Computed values

A free-standing (001) slab, 0.4 nm thick, of dimolybdenum nitride (space group No. 141) (6 atomic layers, 300 K, current along the less conductive in-plane <100> axis) was studied in PBEsol on rescaled r2SCAN geometries (remark: not checked against measurements), where its width-normalized ballistic conductance at ΔEF = -0.2 eV equals 1.68 G₀/nm, its width-normalized ballistic conductance at ΔEF = -0.1 eV equals 1.26 G₀/nm, its width-normalized ballistic conductance at ΔEF = +0.1 eV equals 2.57 G₀/nm and its width-normalized ballistic conductance at ΔEF = +0.2 eV equals 2.55 G₀/nm.
Within RPBE on rescaled r2SCAN geometries, a free-standing (001) slab, 1.18 nm thick, of niobium monoarsenide (space group No. 109) (8 atomic layers, unlike faces with the top one Nb-terminated, 300 K, current along the more conductive in-plane <100> axis) (remark: not checked against measurements) is found to have a width-normalized ballistic conductance at ΔEF = -0.2 eV of 6.75 G₀/nm, a width-normalized ballistic conductance at ΔEF = -0.1 eV of 6.06 G₀/nm, a width-normalized ballistic conductance at ΔEF = +0.1 eV of 4.45 G₀/nm and a width-normalized ballistic conductance at ΔEF = +0.2 eV of 4.58 G₀/nm.
A free-standing (100) slab, 1.73 nm thick, of molybdenum (space group No. 229) (11 atomic layers, 300 K, current along [011]) was studied in PBEsol + non-self-consistent spin-orbit coupling on rescaled r2SCAN geometries (remark: not checked against measurements), where its ballistic electrical conductance per unit transverse length equals 19.3 G₀/nm, its ballistic conductance per unit area equals 0.871 ×10¹⁵ S/m², its ballistic conductance per area normalized to the bulk value equals 0.712 and its fraction of bulk conductivity at the same constant scattering time equals 0.392.
Within PBEsol on rescaled r2SCAN geometries, a free-standing (001) slab, 0.84 nm thick, of nickel monosilicide (space group No. 62) (12 atomic layers, both faces Si-terminated and cut 0.59 Å above the next Ni layer, 300 K, current along [010]) (remark: not checked against measurements; a slightly lower magnetic state may exist) is found to have a width-normalized ballistic conductance at ΔEF = -0.2 eV of 6.61 G₀/nm, a width-normalized ballistic conductance at ΔEF = -0.1 eV of 6.67 G₀/nm, a width-normalized ballistic conductance at ΔEF = +0.1 eV of 7.60 G₀/nm and a width-normalized ballistic conductance at ΔEF = +0.2 eV of 6.99 G₀/nm.
A free-standing (100) slab, 0.41 nm thick, of gold (space group No. 225) (2 atomic layers, 300 K, current along [001]) was studied in PBEsol + non-self-consistent spin-orbit coupling on rescaled r2SCAN geometries (remark: not checked against measurements), where its width-normalized ballistic conductance at ΔEF = -0.2 eV equals 5.29 G₀/nm, its width-normalized ballistic conductance at ΔEF = -0.1 eV equals 5.41 G₀/nm, its width-normalized ballistic conductance at ΔEF = +0.1 eV equals 5.63 G₀/nm and its width-normalized ballistic conductance at ΔEF = +0.2 eV equals 5.74 G₀/nm.
Within PBEsol on rescaled r2SCAN geometries, a free-standing (110) slab, 0.64 nm thick, of IrAl (space group No. 221) (3 atomic layers, with 7.9 Cl atoms/nm² adsorbed in an ordered layer on the top face, 300 K, current along [1-10]) (remark: not checked against measurements; the adsorbed atoms are so close that they probably repel and overlap) is found to have a ballistic electrical conductance per unit transverse length of 3.42 G₀/nm, a ballistic conductance per unit area of 0.418 ×10¹⁵ S/m², a ballistic conductance per area normalized to the bulk value of 1.30, a fraction of bulk conductivity at the same constant scattering time of 0.551 and a ballistic conductance normalised by that of the bare film for the same transport direction of 0.483.
A free-standing (111) slab, 0.69 nm thick, of aluminium (space group No. 225) (3 atomic layers, with 7.3 O atoms/nm² adsorbed in an ordered layer on the top face, 300 K, current along [10-1]) was studied in RPBE on rescaled r2SCAN geometries (remark: not checked against measurements), where its width-normalized ballistic conductance at ΔEF = -0.2 eV equals 6.30 G₀/nm, its width-normalized ballistic conductance at ΔEF = -0.1 eV equals 6.11 G₀/nm, its width-normalized ballistic conductance at ΔEF = +0.1 eV equals 5.43 G₀/nm and its width-normalized ballistic conductance at ΔEF = +0.2 eV equals 4.91 G₀/nm.
Within PBEsol on rescaled r2SCAN geometries, a free-standing (110) slab, 0.94 nm thick, of tantalum metal (space group No. 229) (4 atomic layers, 300 K, current along [1-1-1]) (remark: not checked against measurements) is found to have a ballistic electrical conductance per unit transverse length of 16.2 G₀/nm, a ballistic conductance per unit area of 1.35 ×10¹⁵ S/m², a ballistic conductance per area normalized to the bulk value of 0.751 and a fraction of bulk conductivity at the same constant scattering time of 0.595.
Within RPBE on rescaled r2SCAN geometries, a free-standing 1.17 nm thick (100) film of NbP (space group I41md) (7 atomic layers, 300 K, current along [001]) (remark: not checked against measurements; functionals differ widely on its moments) is found to have a width-normalized ballistic conductance at ΔEF = -0.2 eV of 2.41 G₀/nm, a width-normalized ballistic conductance at ΔEF = -0.1 eV of 2.48 G₀/nm, a width-normalized ballistic conductance at ΔEF = +0.1 eV of 1.59 G₀/nm and a width-normalized ballistic conductance at ΔEF = +0.2 eV of 2.16 G₀/nm.
A free-standing 1.78 nm thick (101) film of WSi2 (space group I4/mmm) (18 atomic layers, both faces Si-terminated and cut 0.99 Å above the next W layer, 300 K, current along [1-1-1]) was studied in PBEsol on rescaled r2SCAN geometries (remark: not checked against measurements), where its width-normalized ballistic conductance at ΔEF = -0.2 eV equals 8.87 G₀/nm, its width-normalized ballistic conductance at ΔEF = -0.1 eV equals 8.41 G₀/nm, its width-normalized ballistic conductance at ΔEF = +0.1 eV equals 6.48 G₀/nm and its width-normalized ballistic conductance at ΔEF = +0.2 eV equals 4.99 G₀/nm.
A free-standing 0.42 nm thick (110) film of RuAl (space group Pm-3m) (2 atomic layers, 300 K, current along [001]) was studied in r2SCAN meta-GGA (remark: not checked against measurements), where its ballistic electrical conductance per unit transverse length equals 5.06 G₀/nm, its ballistic conductance per unit area equals 0.930 ×10¹⁵ S/m², its ballistic conductance per area normalized to the bulk value equals 0.734 and its fraction of bulk conductivity at the same constant scattering time equals 0.503.
Within RPBE on rescaled r2SCAN geometries, a free-standing (110) slab, 0.49 nm thick, of zirconium mononitride (space group No. 225) (3 atomic layers, 300 K, current along [001]) (remark: not checked against measurements) is found to have a ballistic electrical conductance per unit transverse length of 3.49 G₀/nm, a ballistic conductance per unit area of 0.552 ×10¹⁵ S/m², a ballistic conductance per area normalized to the bulk value of 0.536, a fraction of bulk conductivity at the same constant scattering time of 0.243 and a majority-spin fraction of the ballistic conductance of 46 %.
Within r2SCAN meta-GGA, a free-standing (111) slab, 0.71 nm thick, of scandium trialuminide (space group No. 221) (3 atomic layers, with 3.5 H atoms/nm² adsorbed in an ordered layer on the top face, 300 K, current along [10-1]) (remark: not checked against measurements) is found to have a width-normalized ballistic conductance at ΔEF = -0.2 eV of 3.94 G₀/nm, a width-normalized ballistic conductance at ΔEF = -0.1 eV of 3.31 G₀/nm, a width-normalized ballistic conductance at ΔEF = +0.1 eV of 3.28 G₀/nm and a width-normalized ballistic conductance at ΔEF = +0.2 eV of 4.30 G₀/nm.
A free-standing 0.69 nm thick (100) film of TaAs (space group I41md) (4 atomic layers, 300 K, current along [001]) was studied in RPBE on rescaled r2SCAN geometries (remark: not checked against measurements; very sensitive to the Fermi level), where its ballistic electrical conductance per unit transverse length equals 0.875 G₀/nm, its ballistic conductance per unit area equals 0.0974 ×10¹⁵ S/m², its ballistic conductance per area normalized to the bulk value equals 5.09 and its fraction of bulk conductivity at the same constant scattering time equals 3.07.
Within RPBE on rescaled r2SCAN geometries, a free-standing (112) slab, 0.69 nm thick, of titanium trialuminide (space group No. 139) (D022 structure, 3 atomic layers, 300 K, current along [1-10]) (remark: not checked against measurements; functionals differ widely on its moments) is found to have a ballistic electrical conductance per unit transverse length of 4.05 G₀/nm, a ballistic conductance per unit area of 0.451 ×10¹⁵ S/m², a ballistic conductance per area normalized to the bulk value of 0.943, a fraction of bulk conductivity at the same constant scattering time of 0.505 and a majority-spin fraction of the ballistic conductance of 38 %.
Within r2SCAN meta-GGA, a free-standing 1.25 nm thick (001) film of TiSi (space group Pnma) (20 atomic layers, both faces Si/Ti-terminated and cut 1.13 Å above the next Si/Ti layer, 300 K, current along [100]) (remark: not checked against measurements) is found to have a ballistic electrical conductance per unit transverse length of 3.56 G₀/nm, a ballistic conductance per unit area of 0.221 ×10¹⁵ S/m², a ballistic conductance per area normalized to the bulk value of 0.926 and a fraction of bulk conductivity at the same constant scattering time of 0.410.
A free-standing 1.11 nm thick (111) film of Ir (space group Fm-3m) (5 atomic layers, 300 K, current along [1-21]) was studied in PBEsol + non-self-consistent spin-orbit coupling on rescaled r2SCAN geometries (remark: not checked against measurements), where its width-normalized ballistic conductance at ΔEF = -0.2 eV equals 24.7 G₀/nm, its width-normalized ballistic conductance at ΔEF = -0.1 eV equals 25.5 G₀/nm, its width-normalized ballistic conductance at ΔEF = +0.1 eV equals 23.2 G₀/nm and its width-normalized ballistic conductance at ΔEF = +0.2 eV equals 22.5 G₀/nm.
Within PBEsol + non-self-consistent spin-orbit coupling on rescaled r2SCAN geometries, a free-standing (100) slab, 0.43 nm thick, of Mo3Al (space group No. 223) (3 atomic layers, both faces Al/Mo-terminated, 300 K, current along the more conductive in-plane <100> axis) (remark: not checked against measurements; functionals differ widely on its moments) is found to have a ballistic electrical conductance per unit transverse length of 5.07 G₀/nm, a ballistic conductance per unit area of 0.913 ×10¹⁵ S/m², a ballistic conductance per area normalized to the bulk value of 1.65 and a fraction of bulk conductivity at the same constant scattering time of 1.29.
A free-standing (110) slab, 0.45 nm thick, of moly disilicide (space group No. 139) (2 atomic layers, 300 K, current along [1-10]) was studied in PBEsol on rescaled r2SCAN geometries (remark: not checked against measurements), where its width-normalized ballistic conductance at ΔEF = -0.2 eV equals 4.70 G₀/nm, its width-normalized ballistic conductance at ΔEF = -0.1 eV equals 4.58 G₀/nm, its width-normalized ballistic conductance at ΔEF = +0.1 eV equals 3.92 G₀/nm and its width-normalized ballistic conductance at ΔEF = +0.2 eV equals 4.04 G₀/nm.
A free-standing (0001) slab, 0.72 nm thick, of tantalum mononitride (space group No. 187) (5 atomic layers, both faces Ta-terminated, with 6.7 Cl atoms/nm² adsorbed in an ordered layer on the top face, 300 K, current along [1-100]) was studied in PBEsol + non-self-consistent spin-orbit coupling on rescaled r2SCAN geometries (remark: not checked against measurements; a slightly lower magnetic state may exist; the adsorbed atoms are so close that they probably repel and overlap), where its ballistic electrical conductance per unit transverse length equals 4.27 G₀/nm, its ballistic conductance per unit area equals 0.461 ×10¹⁵ S/m², its ballistic conductance per area normalized to the bulk value equals 24.3 and its fraction of bulk conductivity at the same constant scattering time equals 21.4.
A free-standing 0.23 nm thick (111) film of Pt (space group Fm-3m) (1 atomic layer, 300 K, current along [10-1]) was studied in PBEsol + non-self-consistent spin-orbit coupling (remark: not checked against measurements), where its ballistic electrical conductance per unit transverse length equals 6.55 G₀/nm, its ballistic conductance per unit area equals 2.24 ×10¹⁵ S/m², its ballistic conductance per area normalized to the bulk value equals 1.27 and its fraction of bulk conductivity at the same constant scattering time equals 1.16.
A free-standing (110) slab, 0.75 nm thick, of cobalt disilicide (space group No. 225) (4 atomic layers, 300 K, current along [1-10]) was studied in RPBE on rescaled r2SCAN geometries (remark: not checked against measurements), where its width-normalized ballistic conductance at ΔEF = -0.2 eV equals 6.15 G₀/nm, its width-normalized ballistic conductance at ΔEF = -0.1 eV equals 6.21 G₀/nm, its width-normalized ballistic conductance at ΔEF = +0.1 eV equals 7.68 G₀/nm and its width-normalized ballistic conductance at ΔEF = +0.2 eV equals 6.62 G₀/nm.
Within RPBE on rescaled r2SCAN geometries, a free-standing (100) slab, 1.29 nm thick, of nickel monoaluminide (space group No. 221) (9 atomic layers, both faces Al-terminated, with 6.1 N atoms/nm² adsorbed in an ordered layer on the top face, 300 K, current along [011]) (remark: not checked against measurements) is found to have a ballistic electrical conductance per unit transverse length of 14.2 G₀/nm, a ballistic conductance per unit area of 0.838 ×10¹⁵ S/m², a ballistic conductance per area normalized to the bulk value of 0.841, a fraction of bulk conductivity at the same constant scattering time of 0.706 and a ballistic conductance normalised by that of the bare film for the same transport direction of 0.870.
Within PBEsol on rescaled r2SCAN geometries, a free-standing (110) slab, 1.24 nm thick, of ruthenium monosilicide (space group No. 221) (6 atomic layers, 300 K, current along [1-10]) (remark: not checked against measurements) is found to have a ballistic electrical conductance per unit transverse length of 7.78 G₀/nm, a ballistic conductance per unit area of 0.488 ×10¹⁵ S/m², a ballistic conductance per area normalized to the bulk value of 1.08 and a fraction of bulk conductivity at the same constant scattering time of 0.823.
A free-standing (110) slab, 2.99 nm thick, of cobalt monoaluminide (space group No. 221) (15 atomic layers, 300 K, current along [1-10]) was studied in DFT (PBEsol) (remark: not checked against measurements), where its width-normalized ballistic conductance at ΔEF = -0.2 eV equals 15.5 G₀/nm, its width-normalized ballistic conductance at ΔEF = -0.1 eV equals 13.9 G₀/nm, its width-normalized ballistic conductance at ΔEF = +0.1 eV equals 17.2 G₀/nm and its width-normalized ballistic conductance at ΔEF = +0.2 eV equals 22.9 G₀/nm.
A free-standing (110) slab, 0.67 nm thick, of wolfram (space group No. 229) (3 atomic layers, 300 K, current along [1-1-1]) was studied in r2SCAN meta-GGA (remark: not checked against measurements), where its ballistic electrical conductance per unit transverse length equals 11.7 G₀/nm, its ballistic conductance per unit area equals 1.34 ×10¹⁵ S/m², its ballistic conductance per area normalized to the bulk value equals 1.61 and its fraction of bulk conductivity at the same constant scattering time equals 1.22.
Within r2SCAN meta-GGA, a free-standing (010) slab, 0.62 nm thick, of titanium disilicide (space group No. 70) (with a the shortest axis and c the longest, 9 atomic layers, both faces Si-terminated and cut 0.72 Å above the next Ti layer, 300 K, current along [10-1]) (remark: not checked against measurements) is found to have a ballistic electrical conductance per unit transverse length of 3.70 G₀/nm, a ballistic conductance per unit area of 0.465 ×10¹⁵ S/m², a ballistic conductance per area normalized to the bulk value of 0.797 and a fraction of bulk conductivity at the same constant scattering time of 0.440.
Within PBEsol on rescaled r2SCAN geometries, a free-standing 2.35 nm thick (110) film of Nb (space group Im-3m) (10 atomic layers, 300 K, current along [1-1-1]) (remark: not checked against measurements) is found to have a width-normalized ballistic conductance at ΔEF = -0.2 eV of 48.4 G₀/nm, a width-normalized ballistic conductance at ΔEF = -0.1 eV of 46.3 G₀/nm, a width-normalized ballistic conductance at ΔEF = +0.1 eV of 42.6 G₀/nm and a width-normalized ballistic conductance at ΔEF = +0.2 eV of 39.8 G₀/nm.
A free-standing (111) slab, 0.66 nm thick, of metallic rhodium (space group No. 225) (3 atomic layers, 300 K, current along [10-1]) was studied in PBEsol on rescaled r2SCAN geometries (remark: not checked against measurements), where its width-normalized ballistic conductance at ΔEF = -0.2 eV equals 19.1 G₀/nm, its width-normalized ballistic conductance at ΔEF = -0.1 eV equals 18.8 G₀/nm, its width-normalized ballistic conductance at ΔEF = +0.1 eV equals 17.5 G₀/nm and its width-normalized ballistic conductance at ΔEF = +0.2 eV equals 17.9 G₀/nm.
A free-standing (111) slab, 0.62 nm thick, of copper (space group No. 225) (3 atomic layers, with 9 F atoms/nm² adsorbed in an ordered layer on the top face, 300 K, current along [10-1]) was studied in RPBE on rescaled r2SCAN geometries (remark: not checked against measurements), where its width-normalized ballistic conductance at ΔEF = -0.2 eV equals 5.93 G₀/nm, its width-normalized ballistic conductance at ΔEF = -0.1 eV equals 6.03 G₀/nm, its width-normalized ballistic conductance at ΔEF = +0.1 eV equals 6.02 G₀/nm and its width-normalized ballistic conductance at ΔEF = +0.2 eV equals 6.22 G₀/nm.
A free-standing 0.64 nm thick (100) film of TiN (space group Fm-3m) (3 atomic layers, with 5.6 O atoms/nm² adsorbed in an ordered layer on the top face, 300 K, current along [001]) was studied in r2SCAN meta-GGA (remark: not checked against measurements; partly reconstructed from the ideal cut), where its width-normalized ballistic conductance at ΔEF = -0.2 eV equals 5.27 G₀/nm, its width-normalized ballistic conductance at ΔEF = -0.1 eV equals 5.72 G₀/nm, its width-normalized ballistic conductance at ΔEF = +0.1 eV equals 5.87 G₀/nm and its width-normalized ballistic conductance at ΔEF = +0.2 eV equals 6.05 G₀/nm.
A free-standing (111) slab, 1.24 nm thick, of nickel disilicide (space group No. 225) (12 atomic layers, both faces Si-terminated and cut 0.78 Å above the next Ni layer, 300 K, current along [1-21]) was studied in r2SCAN meta-GGA (remark: not checked against measurements), where its width-normalized ballistic conductance at ΔEF = -0.2 eV equals 6.29 G₀/nm, its width-normalized ballistic conductance at ΔEF = -0.1 eV equals 6.30 G₀/nm, its width-normalized ballistic conductance at ΔEF = +0.1 eV equals 9.62 G₀/nm and its width-normalized ballistic conductance at ΔEF = +0.2 eV equals 10.2 G₀/nm.